* monoclinic PdAgO$_{2}$(100) slab [C2/m], t$_{film}$ = 11.5 Å: HSE electron affinity 3.39 eV
* monoclinic K$_{2}$SnBr$_{4}$(100) slab [C2/m], t$_{film}$ = 6.2 Å: N12 electron affinity 2.06 eV
* cubic NbGaF$_{6}$(001) slab [Fm$\bar{3}$m], t$_{film}$ = 13.4 Å: HSE12 electron affinity 3.98 eV
* monoclinic ScGaN$_{2}$(010) slab [C2/m], t$_{film}$ = 7.7 Å: r2SCAN+rVV10 (remark: doubtful: the cell's symmetry or starting geometry may have kept it from a lower structure) electron affinity 3.63 eV
* monoclinic In$_{5}$N$_{2}$AsSb$_{2}$(010) slab [Cm], t$_{film}$ = 6.0 Å: N12 electron affinity 4.04 eV
* Ge2Sb2SeTe4 [Cm], (010) surface, 8.9 Å film: r2SCAN+rVV10 electron affinity 4.62 eV
* trigonal SrPtPoO$_{6}$(11$\bar{2}$0) slab [P312], t$_{film}$ = 10.8 Å: HSE electron affinity 5.37 eV
* trigonal GaBNP(11$\bar{2}$0) slab [P3m1], t$_{film}$ = 7.9 Å: DFT-LDA electron affinity 4.25 eV
* trigonal Cd$_{6}$S$_{2}$Se$_{3}$Te(10$\bar{1}$0) slab [P31m], t$_{film}$ = 6.4 Å: HSE electron affinity 3.61 eV
* orthorhombic MgCdSSe(100) slab [Pmn2$_{1}$], t$_{film}$ = 6.2 Å: DFT-LDA electron affinity 3.92 eV
* monoclinic BiAlTe$_{3}$(010) slab [P2$_{1}$/m], t$_{film}$ = 12.4 Å: HLE17 electron affinity 4.91 eV
* tetragonal Cd$_{4}$AsSe$_{2}$I(100) slab [I$\bar{4}$2m], t$_{film}$ = 9.3 Å: GGA-PBEsol electron affinity 3.97 eV